Simulation summary

1. Al3Si6N11 (P4bm): PBEsol density 3.083 g/cm^3, average nearest-neighbor distance 1.756 Å, unit-cell edge length a 9.549 Å, lattice parameter c 4.766 Å, first-shell ⟨d⟩ at the Al site 2.225 Å